Relaxed structures from a DFT study of CH3CH(CH3)OH adsorbed on Mo(110) precovered with 1.8 CH2CHCHCH2 per nm²

They can include metastable forms and reference structures, such as a clean host or a free molecule. Learned potentials proposed many of the starting structures, and made any amorphous part.

A slab (C11H20Mo64O), relaxed in rev-vdW-DF2 with the first 32 atoms held:
96
Lattice="10.9074 0 0 -3.6358 10.2836 0 0 0 25" pbc="T T F"
Mo 0 0 6
Mo 2.727 0 6
Mo 5.454 0 6
Mo 8.181 0 6
Mo -0.909 2.571 6
Mo 1.818 2.571 6
Mo 4.545 2.571 6
Mo 7.272 2.571 6
Mo -1.818 5.142 6
Mo 0.909 5.142 6
Mo 3.636 5.142 6
Mo 6.363 5.142 6
Mo -2.727 7.713 6
Mo 0 7.713 6
Mo 2.727 7.713 6
Mo 5.454 7.713 6
Mo 0.909 1.285 8.226
Mo 3.636 1.285 8.226
Mo 6.363 1.285 8.226
Mo 9.089 1.285 8.226
Mo 0 3.856 8.226
Mo 2.727 3.856 8.226
Mo 5.454 3.856 8.226
Mo 8.181 3.856 8.226
Mo -0.909 6.427 8.226
Mo 1.818 6.427 8.226
Mo 4.545 6.427 8.226
Mo 7.272 6.427 8.226
Mo -1.818 8.998 8.226
Mo 0.909 8.998 8.226
Mo 3.636 8.998 8.226
Mo 6.363 8.998 8.226
Mo 5.462 0.011 10.446
Mo 4.542 2.574 10.409
Mo 0.908 5.148 10.45
Mo 8.172 7.711 10.435
Mo 4.548 10.281 10.449
Mo 2.738 0.003 10.462
Mo 10.886 0.017 10.466
Mo 1.813 2.568 10.479
Mo 7.267 2.554 10.489
Mo 9.987 2.579 10.512
Mo 3.649 5.132 10.473
Mo 6.39 5.138 10.476
Mo 9.088 5.128 10.453
Mo -0.006 7.708 10.451
Mo 2.73 7.718 10.48
Mo 5.451 7.718 10.454
Mo -1.933 9.018 12.54
Mo 3.61 1.23 12.607
Mo 6.346 1.216 12.557
Mo 0.049 3.888 12.617
Mo 2.704 3.929 12.636
Mo -0.822 6.437 12.604
Mo 1.878 6.438 12.637
Mo 7.298 6.471 12.568
Mo 3.656 8.978 12.601
Mo 6.326 9.048 12.616
Mo 9.134 1.267 12.706
Mo 0.93 1.369 12.714
Mo 5.437 3.828 12.682
Mo 4.559 6.449 12.663
Mo 0.875 8.974 12.709
Mo 8.15 3.956 12.757
C 0.54 7.419 14.441
C -0.7 9.569 14.419
H -1.649 8.897 14.508
C 2.622 0.731 14.569
C 4.138 3.842 14.583
C 5.214 4.836 14.582
C 7.711 5.247 14.583
H -0.446 6.868 14.639
H 7.42 6.344 14.669
H 1.527 0.877 14.808
H 3.124 4.28 14.785
C 6.579 4.343 14.766
H 4.985 5.914 14.819
C 0.471 8.841 14.849
O 8.998 1.854 14.942
H 9.893 2.281 14.949
H 1.343 6.855 14.963
H 4.304 2.94 15.182
H 8.585 5.1 15.23
H 3.183 1.293 15.336
H 6.712 3.474 15.42
H 3.716 10.004 15.376
H 1.184 9.255 15.568
H 6.226 9.666 15.695
H 6.597 1.274 15.83
C 7.358 0.533 16.122
C 8.736 1.155 16.211
C 9.826 0.137 16.499
H -0.092 0.614 16.573
H 8.738 1.945 16.984
H 7.079 0.114 17.101
H 5.984 9.91 17.452

A slab (C11H20Mo64O), relaxed in rev-vdW-DF2 with the first 32 atoms held:
96
Lattice="10.9074 0 0 -3.6358 10.2836 0 0 0 25" pbc="T T F"
Mo 0 0 6
Mo 2.727 0 6
Mo 5.454 0 6
Mo 8.181 0 6
Mo -0.909 2.571 6
Mo 1.818 2.571 6
Mo 4.545 2.571 6
Mo 7.272 2.571 6
Mo -1.818 5.142 6
Mo 0.909 5.142 6
Mo 3.636 5.142 6
Mo 6.363 5.142 6
Mo -2.727 7.713 6
Mo 0 7.713 6
Mo 2.727 7.713 6
Mo 5.454 7.713 6
Mo 0.909 1.285 8.226
Mo 3.636 1.285 8.226
Mo 6.363 1.285 8.226
Mo 9.089 1.285 8.226
Mo 0 3.856 8.226
Mo 2.727 3.856 8.226
Mo 5.454 3.856 8.226
Mo 8.181 3.856 8.226
Mo -0.909 6.427 8.226
Mo 1.818 6.427 8.226
Mo 4.545 6.427 8.226
Mo 7.272 6.427 8.226
Mo -1.818 8.998 8.226
Mo 0.909 8.998 8.226
Mo 3.636 8.998 8.226
Mo 6.363 8.998 8.226
Mo 8.166 0.004 10.438
Mo 4.565 2.583 10.445
Mo 0.901 5.139 10.45
Mo -1.791 5.155 10.443
Mo 8.163 7.696 10.431
Mo 1.794 10.272 10.442
Mo 2.709 0.024 10.463
Mo -0.885 2.577 10.477
Mo 1.813 2.575 10.466
Mo 7.295 2.577 10.459
Mo 3.644 5.145 10.495
Mo 6.367 5.15 10.498
Mo -0.01 7.719 10.484
Mo 2.711 7.706 10.476
Mo 5.435 7.726 10.469
Mo 7.256 10.281 10.479
Mo 2.716 3.873 12.539
Mo 3.64 1.316 12.603
Mo 6.28 1.321 12.551
Mo 8.161 3.85 12.646
Mo -0.016 3.859 12.607
Mo -0.837 6.399 12.626
Mo 7.211 6.481 12.584
Mo 6.333 9.008 12.599
Mo 3.649 9.067 12.614
Mo 9.068 1.268 12.717
Mo 5.479 3.913 12.711
Mo 4.591 6.383 12.684
Mo 1.793 6.477 12.662
Mo -1.83 8.985 12.669
Mo 0.909 9.001 12.652
Mo 0.976 1.292 12.755
C 7.513 1.884 14.435
C 5.069 10 14.43
H 6.561 1.22 14.52
C -1.52 7.69 14.548
C 2.296 1.26 14.613
C 7.188 3.326 14.607
O 3.177 6.515 14.588
C -0.933 9.042 14.621
H 4.043 9.489 14.616
H 3.424 1.331 14.721
H -0.763 6.886 14.762
H 2.985 7.46 14.83
C -1.847 10.18 14.769
C 8.673 1.134 14.865
H 6.104 3.458 14.879
H 0.141 9.162 14.916
H 5.832 9.391 14.962
H -2.441 7.509 15.123
H 1.864 2.038 15.256
H 7.781 3.906 15.334
H 3.325 4.635 15.331
H -2.737 10.025 15.392
H 9.376 1.517 15.61
C 3.216 5.636 15.787
H 1.065 5.491 15.862
H 5.35 5.912 15.964
C 1.902 5.752 16.529
C 4.449 5.984 16.594
H 1.748 6.774 16.911
H 4.382 7.008 16.998
H 1.897 5.063 17.388
H 4.553 5.289 17.441

A slab (C11H20Mo64O), relaxed in rev-vdW-DF2 with the first 32 atoms held:
96
Lattice="10.9074 0 0 -3.6358 10.2836 0 0 0 25" pbc="T T F"
Mo 0 0 6
Mo 2.727 0 6
Mo 5.454 0 6
Mo 8.181 0 6
Mo -0.909 2.571 6
Mo 1.818 2.571 6
Mo 4.545 2.571 6
Mo 7.272 2.571 6
Mo -1.818 5.142 6
Mo 0.909 5.142 6
Mo 3.636 5.142 6
Mo 6.363 5.142 6
Mo -2.727 7.713 6
Mo 0 7.713 6
Mo 2.727 7.713 6
Mo 5.454 7.713 6
Mo 0.909 1.285 8.226
Mo 3.636 1.285 8.226
Mo 6.363 1.285 8.226
Mo 9.089 1.285 8.226
Mo 0 3.856 8.226
Mo 2.727 3.856 8.226
Mo 5.454 3.856 8.226
Mo 8.181 3.856 8.226
Mo -0.909 6.427 8.226
Mo 1.818 6.427 8.226
Mo 4.545 6.427 8.226
Mo 7.272 6.427 8.226
Mo -1.818 8.998 8.226
Mo 0.909 8.998 8.226
Mo 3.636 8.998 8.226
Mo 6.363 8.998 8.226
Mo 2.753 0.022 10.448
Mo 7.29 2.587 10.42
Mo 6.324 5.138 10.434
Mo 0 7.707 10.443
Mo 5.436 0.006 10.471
Mo 8.178 0.011 10.491
Mo -0.896 2.58 10.473
Mo 1.834 2.557 10.48
Mo 4.567 2.58 10.459
Mo 0.891 5.145 10.489
Mo 9.073 5.139 10.46
Mo 3.62 5.153 10.456
Mo -2.712 7.715 10.453
Mo 2.722 7.701 10.482
Mo 5.44 7.728 10.467
Mo -3.628 10.279 10.463
Mo 7.152 6.446 12.544
Mo 0.889 1.296 12.615
Mo 9.145 1.254 12.64
Mo 0.024 3.838 12.645
Mo 2.727 3.803 12.564
Mo 5.406 3.884 12.577
Mo 8.166 3.902 12.582
Mo 0.881 8.948 12.588
Mo -1.903 8.965 12.604
Mo 3.678 9.041 12.631
Mo 6.378 1.339 12.674
Mo -0.918 6.387 12.716
Mo 1.803 6.445 12.665
Mo 4.516 6.397 12.664
Mo 6.356 9.053 12.72
Mo 3.665 1.217 12.759
C -1.325 4.845 14.429
C 8.404 7.02 14.407
H 7.449 6.352 14.492
C 6.624 0.392 14.586
C 7.698 1.392 14.569
H 8.567 4.351 14.618
O 3.17 6.407 14.643
C -2.834 8.461 14.59
C 0.485 10.23 14.594
H 0.774 9.133 14.688
C 5.25 0.855 14.773
H 8.711 0.945 14.771
H 3.246 9.597 14.806
C -1.35 6.269 14.851
H 6.989 8.587 14.867
H -0.552 4.236 14.951
H 3.162 7.34 14.963
H 3.246 0.105 15.237
H 7.545 2.297 15.171
H 3.273 4.479 15.27
H -2.252 9.033 15.333
H 5.107 1.738 15.407
H -0.655 6.661 15.598
C 3.283 5.458 15.784
H 5.437 5.558 15.751
H 1.15 5.44 16.089
C 4.614 5.677 16.472
C 2.067 5.61 16.67
H 4.675 6.683 16.917
H 2.024 6.613 17.126
H 4.742 4.938 17.278
H 2.103 4.87 17.483

A slab (C11H20Mo64O), relaxed in rev-vdW-DF2 with the first 32 atoms held:
96
Lattice="10.9074 0 0 -3.6358 10.2836 0 0 0 25" pbc="T T F"
Mo 0 0 6
Mo 2.727 0 6
Mo 5.454 0 6
Mo 8.181 0 6
Mo -0.909 2.571 6
Mo 1.818 2.571 6
Mo 4.545 2.571 6
Mo 7.272 2.571 6
Mo -1.818 5.142 6
Mo 0.909 5.142 6
Mo 3.636 5.142 6
Mo 6.363 5.142 6
Mo -2.727 7.713 6
Mo 0 7.713 6
Mo 2.727 7.713 6
Mo 5.454 7.713 6
Mo 0.909 1.285 8.226
Mo 3.636 1.285 8.226
Mo 6.363 1.285 8.226
Mo 9.089 1.285 8.226
Mo 0 3.856 8.226
Mo 2.727 3.856 8.226
Mo 5.454 3.856 8.226
Mo 8.181 3.856 8.226
Mo -0.909 6.427 8.226
Mo 1.818 6.427 8.226
Mo 4.545 6.427 8.226
Mo 7.272 6.427 8.226
Mo -1.818 8.998 8.226
Mo 0.909 8.998 8.226
Mo 3.636 8.998 8.226
Mo 6.363 8.998 8.226
Mo 7.302 2.533 10.45
Mo 4.556 2.595 10.424
Mo -2.723 7.721 10.428
Mo 0.021 7.733 10.448
Mo 4.552 10.273 10.441
Mo 5.462 0.018 10.469
Mo 10.883 0.014 10.475
Mo -0.902 2.56 10.479
Mo 1.819 2.571 10.486
Mo 0.901 5.143 10.456
Mo 6.363 5.141 10.462
Mo -1.821 5.151 10.47
Mo 3.616 5.165 10.452
Mo 2.715 7.712 10.493
Mo 5.466 7.694 10.497
Mo -0.902 10.274 10.471
Mo 5.422 3.807 12.492
Mo 6.417 1.204 12.57
Mo 0.902 1.333 12.648
Mo 8.146 3.784 12.564
Mo 2.662 3.886 12.638
Mo -0.936 6.361 12.591
Mo 1.866 6.423 12.612
Mo -1.858 8.993 12.554
Mo 3.616 8.969 12.596
Mo 6.333 9.018 12.59
Mo 3.656 1.304 12.675
Mo 9.092 1.262 12.74
Mo 0.027 3.881 12.694
Mo 4.583 6.417 12.692
Mo 7.257 6.36 12.73
Mo 0.843 9.019 12.758
C 7.56 5.184 14.544
C 2.735 1.237 14.608
C 3.328 2.583 14.566
C -0.788 5.335 14.586
C -0.529 9.014 14.576
H 7.625 4.072 14.713
C 6.243 5.852 14.72
C 8.783 5.96 14.702
H -1.664 8.977 14.651
C 3.627 0.084 14.761
H 2.575 3.39 14.78
H -0.79 4.224 14.78
H 1.645 1.125 14.86
H 5.411 5.16 14.939
O 9.164 1.544 15.026
H 10.112 1.817 15.045
H 4.244 2.746 15.152
H -0.017 5.799 15.215
H -0.132 8.226 15.229
H -2.186 6.86 15.326
H 5.494 9.092 15.326
H 6.933 0.124 15.37
H 4.509 0.218 15.396
H 6.235 6.69 15.431
H 6.95 9.771 16.12
C 8.815 0.753 16.216
C 5.855 9.678 16.192
C 7.303 0.67 16.258
H 6.853 1.674 16.266
H 9.18 1.343 17.075
H 5.613 9.12 17.11
H 6.979 0.127 17.158

A slab (C11H20Mo64O), relaxed in rev-vdW-DF2 with the first 32 atoms held:
96
Lattice="10.9074 0 0 -3.6358 10.2836 0 0 0 25" pbc="T T F"
Mo 0 0 6
Mo 2.727 0 6
Mo 5.454 0 6
Mo 8.181 0 6
Mo -0.909 2.571 6
Mo 1.818 2.571 6
Mo 4.545 2.571 6
Mo 7.272 2.571 6
Mo -1.818 5.142 6
Mo 0.909 5.142 6
Mo 3.636 5.142 6
Mo 6.363 5.142 6
Mo -2.727 7.713 6
Mo 0 7.713 6
Mo 2.727 7.713 6
Mo 5.454 7.713 6
Mo 0.909 1.285 8.226
Mo 3.636 1.285 8.226
Mo 6.363 1.285 8.226
Mo 9.089 1.285 8.226
Mo 0 3.856 8.226
Mo 2.727 3.856 8.226
Mo 5.454 3.856 8.226
Mo 8.181 3.856 8.226
Mo -0.909 6.427 8.226
Mo 1.818 6.427 8.226
Mo 4.545 6.427 8.226
Mo 7.272 6.427 8.226
Mo -1.818 8.998 8.226
Mo 0.909 8.998 8.226
Mo 3.636 8.998 8.226
Mo 6.363 8.998 8.226
Mo 2.763 0.005 10.445
Mo 8.207 0.021 10.442
Mo 7.257 2.573 10.448
Mo 5.465 0.001 10.488
Mo 1.83 2.561 10.472
Mo 4.552 2.572 10.456
Mo 9.995 2.577 10.478
Mo 0.872 5.144 10.471
Mo 3.63 5.144 10.461
Mo 6.325 5.139 10.456
Mo 9.067 5.139 10.455
Mo -2.706 7.713 10.459
Mo 0 7.729 10.452
Mo 2.734 7.699 10.466
Mo 5.454 7.726 10.465
Mo -3.611 10.273 10.475
Mo 0.889 1.306 12.593
Mo 6.334 1.326 12.613
Mo 9.14 1.28 12.585
Mo 0.018 3.845 12.63
Mo 2.75 3.834 12.558
Mo 5.446 3.856 12.592
Mo 8.193 3.854 12.635
Mo 1.797 6.407 12.596
Mo 7.162 6.434 12.564
Mo 0.892 8.988 12.634
Mo 3.625 1.262 12.696
Mo -0.945 6.385 12.71
Mo -1.839 8.965 12.655
Mo 3.659 9.023 12.672
Mo 6.435 9.042 12.674
Mo 4.454 6.45 12.76
C -1.296 4.813 14.429
C 8.414 6.986 14.442
H 7.456 6.332 14.532
C 6.947 0.015 14.556
H 8.617 4.278 14.65
C 3.096 6.455 14.615
C -2.786 8.433 14.628
C 2.696 8.962 14.597
H 1.969 6.372 14.716
H 6.217 0.839 14.767
H 4.5 2.189 14.799
C 3.595 7.818 14.774
H -0.494 4.23 14.937
C -1.332 6.233 14.854
H 7.058 8.606 14.928
H 1.611 8.86 14.868
O 3.741 1.588 15.039
H 7.863 0.166 15.144
H 2.414 3.188 15.217
H 3.537 5.68 15.253
H -2.149 8.986 15.338
H 1.149 1.085 15.384
H 4.477 7.976 15.407
H -0.611 6.625 15.577
C 2.82 2.374 15.86
C 1.686 1.464 16.271
H 4.414 3.607 16.667
H 2.066 0.607 16.848
H 0.964 2.017 16.89
C 3.59 2.97 17.026
H 2.924 3.592 17.642
H 4.014 2.175 17.659
